Computed values

compound & space group & theory & undoped Seebeck coefficient with scattering by density of states (600 K) [μV/K] & undoped Seebeck coefficient with scattering by density of states (900 K) [μV/K] \\
\hline
CaMg2Sb2 & P-3m1 & HSE06 with spin–orbit coupling & 534 & 289 \\